DFT results

With PET-OMat-S (machine-learned potential), we obtain for Mn5FeCo6 [Cmmm] a G_H of 95.96 GPa, a Young's modulus E in the Hill approximation of 235.9 GPa, a Hill-averaged Poisson ratio of 0.229, a longitudinal acoustic velocity (polycrystalline average) of 5.795 km/s, a polycrystalline shear wave velocity of 3.434 km/s and a Debye temperature (elastic) of 499.7 K. Calculations on triclinic SrMgHfZrSb₄ [P1̄] with PET-OMat-S (machine-learned potential) yield a G_H of 21.63 GPa, a Young's modulus E in the Hill approximation of 57.19 GPa, a frequency of the highest optical mode at Γ in the computed cell of 188.9 cm⁻¹, an energy relative to the composition-weighted average of Mg₂HfZrSb₄ and Sr₂HfZrSb₄ in their P2/m forms of 24.30 meV atom⁻¹, a Hill-averaged Poisson ratio of 0.322 and a longitudinal acoustic velocity (polycrystalline average) of 3.588 km/s. Calculations on monoclinic Na₂BiInSe₄ [P2/m] with PBEsol yield a G_H of 22.93 GPa, a Young's modulus E in the Hill approximation of 57.55 GPa and a Hill-averaged Poisson ratio of 0.255. Calculations on MnFe5Ni [R3m] with MEAM (force field) yield a G_H of 47.82 GPa, a Young's modulus E in the Hill approximation of 131.1 GPa, a single-crystal elastic constant C11 of 260.7 GPa, a single-crystal elastic constant C12 of 134.8 GPa, a single-crystal elastic constant C13 of 113.9 GPa and a single-crystal elastic constant C33 of 271.8 GPa.